DFT results

At the r²SCAN level, Y2Pd5Si2 (space group P4/mmm) shows a lattice constant a of 4.135 Å, a lattice constant c of 8.975 Å, a density of 8.289 g/cm³, a mean distance to the nearest neighbour of 2.591 Å and a mean distance from Si to its 5 nearest neighbours of 2.398 Å.
At the r²SCAN level, a (100)-oriented surface of intermetallic PtAu (space group #65) (thickness t = 5.6 Å) shows a work function of 5.1 eV.
At the r²SCAN level, a (010)-oriented surface of silver cadmium indium sulfide AgCdInS3 (space group #8) (thickness t = 6.1 Å) shows an electron affinity of 4.3 eV.
According to r2SCAN+D3(BJ)-ATM, a neutral Ca-on-Mg antisite (CaMg) in intermetallic CaMg2Cu4 (space group #139) (28-atom supercell, elemental reference states) has a formation energy of 0.8 eV.
According to vdW-DF3-opt1, the (001) surface of LiO2 (space group Pbca) (11.0 Å film) has an electron affinity of 4.7 eV.
At the SCAN level, SrCa8Pd6 (space group R-3) shows a density of states within about 0.4 eV of the Fermi level of 0.427 states/eV per atom.
According to GGA-PBEsol, the (100) surface of SrAgTeF (space group P4/nmm) (8.6 Å film) has a theoretical band gap of 0.8 eV.
According to HSE, a (10-10)-oriented surface of intermetallic Sc2AuAl3 (space group #194) (thickness t = 13.9 Å) has a density of states within about 0.2 eV of the Fermi level of 0.554 states/eV per atom.
According to GGA-PBEsol, the calcium niobium germanide CaNbGe (space group #139) has a density of states within about 0.4 eV of the Fermi level of 0.590 states/eV per atom.
According to GGA-PBEsol, a neutral Fe vacancy (VFe) in pyrite-type FeF2 (24-atom simulation cell) has a net spin moment of the cell of 30 μB and a largest spin moment on one atom of 3.709 μB.
At the HSEsol level, a (001)-oriented surface of intermetallic Ca3Pt4Ga2 (space group #12) (thickness t = 16.9 Å) (remark: doubtful: it includes the strain energy of another functional's geometry) shows a surface energy of 1.1 J/m2.
According to HSE, a neutral Ge vacancy (VGe) (next to 2 Ge, 2 Mo and 2 Ti) in TiMo3Ge7Si (space group #6) (24-atom simulation cell) has a density of states within about 0.4 eV of the Fermi level of 0.354 states/eV per atom.
At the r²SCAN level, Lu3Te2SeH3 (space group R32) shows a transverse speed of sound in a polycrystal of 2.545 km/s and an elastic Debye temperature of 322.4 K.
At the vdW-DF-cx level, a S-for-P substitution (SP) (site 1 of 2) in LaYIr2P2O2 (space group #99) (substituted fraction x = 1/8) (remark: doubtful: it includes the strain energy of another functional's geometry) shows a substitution energy of 0.7 eV.
At the r2SCAN+D3(BJ) level, VPt3S3Se5 (space group Cm) shows a volume of 20 Å³/atom.
According to r²SCAN, the (10-10) surface of Hf5MoN6 (space group P-62m) (9.2 Å film) has a density of states within about 0.2 eV of the Fermi level of 0.411 states/eV per atom.